Formula  Symmetry  System  Theory  Remark  Result
WTiC₂  P31m  (101̄0)-oriented surface, 5.9 Å film  r²SCAN+SOC  -  density of states within about 0.2 eV of the Fermi energy 0.591 states/eV per atom
HgSnBi₂  -  (112̄0)-oriented film, about 9 Å thick ({110} on the underlying cubic axes), with Zn for the outermost Hg  AM05  doubtful  density of states within about 0.2 eV of the Fermi energy 0.555 states/eV per atom
Ni2AgIn2  P3m1  -  HSEsol  -  density of states within about 0.2 eV of the Fermi energy 0.420 states/eV per atom
BaAg₃Sn  I4mm  (100)-oriented surface, 7.4 Å film  r²SCAN+rVV10+SOC  -  density of states within about 0.2 eV of the Fermi energy 0.531 states/eV per atom
MnCoGa  I4mm  (110) surface, 6.3 Å film  DFT-HSE06  -  density of states within about 0.2 eV of the Fermi energy 0.188 states/eV per atom; spin polarisation of the electronic states near the Fermi level 22.37 %; max. atomic spin moment m_s 3.965 μ_B
Ta₄Nb₅Rh  P4/mmm  -  HISS  -  density of states within about 0.2 eV of the Fermi energy 0.896 states/eV per atom
BaRh₂In₅  Immm  -  DFT-HSE06  -  density of states within about 0.2 eV of the Fermi energy 0.430 states/eV per atom
CoAl₅  P3̄m1  (101̄0)-oriented surface, 12.1 Å film  HISS  -  density of states within about 0.2 eV of the Fermi energy 0.305 states/eV per atom; spin polarisation of the electronic states near the Fermi level -7.97 %; max. atomic spin moment m_s 1.793 μ_B
CeCoGe3  I4mm  (100) surface, 6.4 Å film  PBEsol+SOC  -  density of states within about 0.2 eV of the Fermi energy 1.825 states/eV per atom; max. atomic spin moment m_s 0.520 μ_B; largest orbital moment magnitude on any atom 0.639 μ_B
TiTaZnC  -  (112̄0)-oriented film, about 9 Å thick (on the ordered crystal's own axes)  DFT-PBEsol  -  density of states within about 0.2 eV of the Fermi energy 0.624 states/eV per atom
V₅Ge  Cmmm  -  HSEsol+SOC  -  density of states within about 0.2 eV of the Fermi energy 0.537 states/eV per atom
RuNi₂Cu₂  R3̄m  (112̄0)-oriented surface, 8.9 Å film  DFT-HSE06  -  density of states within about 0.2 eV of the Fermi energy 0.491 states/eV per atom
Hf₂ZrCoCu₂Al₃  Amm2  -  WC  -  density of states within about 0.2 eV of the Fermi energy 0.727 states/eV per atom
V₅Ru₂  C2/m  (100)-oriented surface, 4.6 Å film  DFT-HSE06  -  density of states within about 0.2 eV of the Fermi energy 0.861 states/eV per atom
Co₃Si  -  (100)-oriented film, about 8 Å thick, with Ni for the outermost Co  DFT-HSE06  -  density of states within about 0.2 eV of the Fermi energy 0.224 states/eV per atom; spin polarisation of the electronic states near the Fermi level 3.20 %; max. atomic spin moment m_s 1.798 μ_B
RuNi₃Al₄  P4/mmm  -  DFT-HSE06  -  density of states within about 0.2 eV of the Fermi energy 0.241 states/eV per atom
BaSr₈Ca₄  -  (100)-oriented film, about 7 Å thick (on the ordered crystal's own axes), with Eu for the outermost Ca  HISS  -  density of states within about 0.2 eV of the Fermi energy 0.811 states/eV per atom; spin polarisation of the electronic states near the Fermi level 6.52 %; max. atomic spin moment m_s 7.197 μ_B
Rh₄CuAl₅  P4/mmm  (110)-oriented surface, 8.4 Å film  DFT-HSE06  -  density of states within about 0.2 eV of the Fermi energy 0.323 states/eV per atom
YFeB  P4/nmm  (100)-oriented surface, 3.5 Å film  DFT-HSE06  -  density of states within about 0.2 eV of the Fermi energy 0.432 states/eV per atom; spin polarisation of the electronic states near the Fermi level 58.52 %; max. atomic spin moment m_s 2.197 μ_B
Sc4ZrNi5  P4/mmm  (101) surface, 12.2 Å film  DFT-r2SCAN  -  density of states within about 0.2 eV of the Fermi energy 0.739 states/eV per atom
TiRu₅Si₄  P4/mmm  -  r²SCAN+SOC  -  density of states within about 0.2 eV of the Fermi energy 0.216 states/eV per atom
Pt5PdGe2Si  Amm2  -  DFT-r2SCAN  doubtful: the k-mesh, or the interpolation on it, may be too coarse  density of states within about 0.2 eV of the Fermi energy 0.240 states/eV per atom
ScZrBi  -  (001)-oriented film, about 8 Å thick (on the ordered crystal's own axes)  DFT-HSE06  -  density of states within about 0.2 eV of the Fermi energy 0.503 states/eV per atom
Pt₃Pd₂Ga  C2/m  (010)-oriented surface, 12.5 Å film  DFT-PBEsol  -  density of states within about 0.2 eV of the Fermi energy 1.165 states/eV per atom